First-principles data

NiAs-type magnesium sulfide in P6_3/mmc, #194 | HISS (remark: doubtful: it includes the strain energy of another functional's geometry) | energy relative to zinc blende 10.00 meV atom⁻¹